* Bi3 S3 Se2 (I4/mmm, no. 139): rev-vdW-DF2 cell volume per atom 25.3 Å3/atom